First-principles data

## C54 TiSi2 with As substituted on Si sites at the (131) twin boundary, one solute atom per 0.73 nm², with a the shortest axis and c the longest
RPBE results
remark: not checked against measurements
minimum segregation energy over all sites, relative to a substitutional site in bulk TiSi2 (negative if bound): -0.04 eV